Computed values

C$_7$H$_8$N$_4$S (P2$_1$), (001)-plane biaxial strain: -3% by HSE06+D3 -> lattice constant a 4.280 Å, lattice parameter b 5.153 Å, cell length c 17.73 Å, mass density 1.534 g/cm³, average distance from each atom to its closest neighbor 1.187 Å, distance from hydrogen to the closest atom in its first coordination shell 1.024 Å
MoW$_5$ (C2/m) by DFT (r2SCAN) -> lattice constant a 10.02 Å, lattice parameter b 3.172 Å, cell length c 6.344 Å, mass density 17.64 g/cm³, average distance from each atom to its closest neighbor 2.744 Å, lattice angle β of the conventional cell 108.5 °
InGeP (P6$_3$mc) by DFT (r2SCAN) -> lattice constant a 3.667 Å, mass density 5.434 g/cm³, average distance from each atom to its closest neighbor 2.625 Å
Sn$_4$PtIrCaSr (Amm2), (001)-plane biaxial strain: +0.5% by DFT (r2SCAN) -> lattice constant a 7.684 Å, lattice parameter b 4.395 Å, cell length c 11.26 Å, mass density 8.649 g/cm³, average distance from each atom to its closest neighbor 2.848 Å, distance from strontium to the closest atom in its first coordination shell 3.122 Å
Ir$_3$Cr (Pm-3m) by DFT (r2SCAN) -> lattice constant a 3.812 Å, mass density 18.84 g/cm³, average distance from each atom to its closest neighbor 2.696 Å [measured: a = 3.801 Å (α', ordered Cu3Au type)]
NiCo$_2$FeMn (Fmm2), (001)-plane biaxial strain: +1.2% by DFT (PBEsol) -> lattice constant a 2.827 Å, lattice parameter b 3.932 Å, cell length c 19.41 Å, mass density 8.846 g/cm³, average distance from each atom to its closest neighbor 2.396 Å, distance from cobalt to the closest atom in its first coordination shell 2.391 Å
Co$_2$W (C2/m), external pressure of 3 GPa by DFT (r2SCAN) -> lattice constant a 8.066 Å, lattice parameter b 3.574 Å, cell length c 5.127 Å, mass density 14.20 g/cm³, average distance from each atom to its closest neighbor 2.483 Å, distance from tungsten to the closest atom in its first coordination shell 2.460 Å
AlGa$_2$InP$_2$N$_2$ (P2), [010] axis strained uniaxially by -2% by DFT (r2SCAN) -> lattice constant a 5.127 Å, lattice parameter b 4.943 Å, cell length c 5.140 Å, mass density 4.734 g/cm³, average distance from each atom to its closest neighbor 2.101 Å, distance from phosphorus to the closest atom in its first coordination shell 2.290 Å
Si$_6$CSn$_4$Ge (P1), external pressure of 4 GPa by DFT (r2SCAN) -> lattice constant a 5.545 Å, lattice parameter b 6.785 Å, cell length c 7.897 Å, mass density 4.696 g/cm³, average distance from each atom to its closest neighbor 2.247 Å, distance from silicon to the closest atom in its first coordination shell 1.938 Å
Al$_4$Ni$_8$Ti$_2$ScZr (I4/mmm) by DFT (r2SCAN) -> lattice constant a 5.925 Å, cell length c 12.01 Å, mass density 6.376 g/cm³, average distance from each atom to its closest neighbor 2.546 Å
cotunnite hafnium dioxide, [010] axis strained uniaxially by +1% by DFT (r2SCAN) -> lattice constant a 5.505 Å, lattice parameter b 3.333 Å, cell length c 6.423 Å, mass density 11.86 g/cm³, average distance from each atom to its closest neighbor 2.126 Å, distance from hafnium to the closest atom in its first coordination shell 2.124 Å [measured: unstrained HfO2 (phase not stated): density 10.2 g/cm³]
Ti3TaC2N2 (R-3m) by DFT (r2SCAN) -> lattice constant a 3.062 Å, cell length c 29.93 Å, mass density 7.723 g/cm³, average distance from each atom to its closest neighbor 2.149 Å
Zn$_3$Hg$_2$MgTe$_6$ (Cm) by DFT (PBEsol) -> lattice constant a 23.12 Å, lattice parameter b 4.422 Å, cell length c 7.275 Å, mass density 6.195 g/cm³, average distance from each atom to its closest neighbor 2.687 Å, lattice angle β of the conventional cell 90.18 °
A15 V3Pd (Pm-3n), +0.5% uniaxial strain along [111] by DFT (r2SCAN) -> lattice constant a 4.783 Å, mass density 7.867 g/cm³, average distance from each atom to its closest neighbor 2.461 Å, distance from vanadium to the closest atom in its first coordination shell 2.392 Å, longest V bond length in the first coordination shell 2.941 Å, mean transverse strain ε$_{trans}$ -0.175 % [measured: unstrained V3Pd (Cr3Si type, Pm-3n): a = 4.816 Å]
silicon(IV) chloride (I-43m), external pressure of 1 GPa by HSE06+D3 -> lattice constant a 6.729 Å, mass density 1.852 g/cm³, average distance from each atom to its closest neighbor 2.011 Å, distance from chlorine to the closest atom in its first coordination shell 2.011 Å, longest Cl bond length in the first coordination shell 2.011 Å, dilatation ΔV/V -16.92 % [measured: SiCl4 (phase not stated) at ambient pressure: density 1.9 g/cm³ (solid)]
SnPb$_5$Se$_6$ (P-3m1) by hybrid DFT (HSE06) -> lattice constant a 4.342 Å, cell length c 21.29 Å, mass density 7.780 g/cm³, average distance from each atom to its closest neighbor 3.065 Å, distance from tin to the closest atom in its first coordination shell 3.024 Å, longest Sn bond length in the first coordination shell 3.024 Å
BiAg$_2$LaS$_4$ (P2/m) by DFT (r2SCAN) -> lattice constant a 6.641 Å, lattice parameter b 4.135 Å, cell length c 7.186 Å, mass density 6.293 g/cm³, average distance from each atom to its closest neighbor 2.807 Å, lattice angle β of the conventional cell 112.3 °
C$_{16}$H$_4$Cl$_4$N$_4$ (P-1), external pressure of 0.5 GPa by HSE06+D3 -> lattice constant a 5.773 Å, lattice parameter b 6.117 Å, cell length c 10.44 Å, mass density 1.855 g/cm³, average distance from each atom to its closest neighbor 1.314 Å, distance from chlorine to the closest atom in its first coordination shell 1.703 Å
InGa5P2Sb4 (P3m1) by DFT (r2SCAN) -> lattice constant a 4.212 Å, cell length c 20.99 Å, mass density 5.211 g/cm³, average distance from each atom to its closest neighbor 2.540 Å, distance from indium to the closest atom in its first coordination shell 2.730 Å, longest In bond length in the first coordination shell 2.807 Å
monoclinic TiK2Br4I2 (C2/m) by hybrid DFT (HSE06) -> lattice constant a 13.33 Å, lattice parameter b 7.543 Å, cell length c 7.788 Å, mass density 3.554 g/cm³, average distance from each atom to its closest neighbor 2.769 Å, lattice angle β of the conventional cell 123.4 °
SnPtS2Te2 (P2/m), +2.4% biaxial strain in the (001) plane by rev-vdW-DF2 -> lattice constant a 5.886 Å, lattice parameter b 4.026 Å, cell length c 6.586 Å, mass density 6.793 g/cm³, average distance from each atom to its closest neighbor 2.562 Å, distance from platinum to the closest atom in its first coordination shell 2.411 Å
TlY$_3$ (Pm-3m), (111)-plane biaxial strain: -0.75% by DFT (r2SCAN) -> lattice constant a 4.842 Å, mass density 6.893 g/cm³, average distance from each atom to its closest neighbor 3.409 Å, distance from yttrium to the closest atom in its first coordination shell 3.409 Å, longest Y bond length in the first coordination shell 3.438 Å, out-of-plane strain normal to (111) 0.525 %
Zr$_3$Se$_2$Te$_4$ (P-3m1) by r2SCAN+D3(BJ) -> lattice constant a 3.908 Å, cell length c 19.72 Å, mass density 6.000 g/cm³, average distance from each atom to its closest neighbor 2.831 Å, distance from selenium to the closest atom in its first coordination shell 2.717 Å, longest Se bond length in the first coordination shell 2.717 Å
Mn3Co4Al (Fmmm) by DFT (r2SCAN) -> lattice constant a 5.657 Å, lattice parameter b 5.661 Å, cell length c 11.38 Å, mass density 7.790 g/cm³, average distance from each atom to its closest neighbor 2.442 Å